Calculated properties

GeSi3 (P3m1, #156), -2% (0001) biaxial strain / GGA-PBEsol / G_VRH: 60.23 GPa / E_VRH: 150.5 GPa / single-crystal elastic constant C11: 194.5 GPa / single-crystal elastic constant C12: 61.97 GPa / single-crystal elastic constant C13: 42.64 GPa
Zn2SSe (P3m1, #156), +1.6% (0001) biaxial strain / Stillinger-Weber (force field) / volume: 22 Å3/atom
GeSiC2 (R3m), +0.8% biaxial strain in the (0001) plane / PBE0@PBE / calculated minimum direct band gap: 3.576 eV
Hf2CN (P4/mmm, #123) / r²SCAN / density of states within about 0.2 eV of the Fermi energy: 0.207 states/eV per atom / ⟨v_F⟩: 9.523 10⁵ m/s
Hf2CO (P-3m1, #164) / SevenNet-0 (machine-learned potential) / enthalpy of formation: -1.8 eV atom⁻¹
CdZnS2 (P-4m2, #115), at a pressure of 1 GPa / GGA-PBEsol / conduction-band effective mass: 0.14 m0
HfZrMo2N4 (P4/mmm, #123) / TPSS / volume: 11 Å3/atom
Pd3Cu3Sn2 (P-6m2), on the lattice of Ni3Cu3Sn2 / GGA-PBE / calculated energy band gap: 0.0 eV
Mg6SbAs3 (Cm, #8) / GGA-PBEsol (remark: doubtful) / mean electronic dielectric constant ε_∞: 12.35 / zero-frequency electronic refractive index (directional average): 3.514
Ti2CGe (P63/mmc, #194), at the lattice parameters of Ti2CS / GGA-PBEsol / average nearest-neighbor distance: 2.211 Å / average distance from the Ge site to its 6 nearest neighbors: 2.521 Å
YNiSb (F-43m, #216) / GGA-PBEsol (remark: doubtful: the gap is so narrow that the bands may be inverted) / conduction-band effective mass: 0.75 m0
KZnAs (P-6m2) / GGA-PBEsol / lowest optical phonon frequency at Γ (imaginary shown as negative): 92.62 1/cm / directionally averaged lattice thermal conductivity κ_L at 300 K: 3.238 W m⁻¹ K⁻¹ / phonon thermal conductivity κ_ph in the plane normal to c at 300 K: 4.219 W m⁻¹ K⁻¹ / lattice thermal conductivity κ_L along c at 300 K: 1.277 W m⁻¹ K⁻¹ / average lattice thermal conductivity of the isotopically pure crystal at 300 K: 3.279 W m⁻¹ K⁻¹
TaO (Pm-3m) / GGA-PBEsol / density of states within about 0.2 eV of the Fermi energy: 0.299 states/eV per atom / G_VRH: 181.1 GPa / E_VRH: 448.5 GPa / single-crystal elastic constant C11: 624.7 GPa / single-crystal elastic constant C12: 116.0 GPa / single-crystal elastic constant C44: 143.9 GPa
Li4SeS (P4/mmm, #123) / r²SCAN / volume: 17 Å3/atom
delta-TiH2 (Fm-3m) / GGA-PBE / density of states within about 0.2 eV of the Fermi energy: 0.587 states/eV per atom / ⟨v_F⟩: 1.890 10⁵ m/s / directionally averaged bare plasma frequency: 2.881 eV / product of resistivity and electron mean free path, averaged over directions: 10.78 10⁻¹⁶ Ω m²
Cd2ZnSe3 (I-4m2, #119) / GGA-PBEsol / density: 5.571 g/cm³ / average nearest-neighbor distance: 2.547 Å / unit cell dimension a: 4.183 Å / c-axis lattice parameter: 17.96 Å / average distance from the Se site to its 4 nearest neighbors: 2.574 Å